BNbO₄ (F4̄3m, No. 216), +2% (001) biaxial strain, out-of-plane dimension fixed by HSE06 -> theoretical bandgap 5.81 eV
ZnO (R3m) by LDA -> theoretical bandgap 0.68 eV [lab value: ZnO (P63mc): band gap 3.4 eV (0 K)]